Calculated properties

[PBEsol] ordered Sn0.5Ge0.5Se0.5Te0.5(010) surface (#160), film 4.2 angstroms in thickness: surface energy σ = 0.26 J m⁻²